Simulation summary

Task: estimate the r²SCAN+rVV10 result for the (102) face of LaZnPO (space group P4/nmm).
Answer: VBM depth below vacuum 3.92 eV